First-principles data

LiInSe2 in No. 166; r2SCAN; Se Bader charge -1.09 e
Li2Ge2Se5 in Cmc21; r2SCAN; Se Bader charge -0.77 e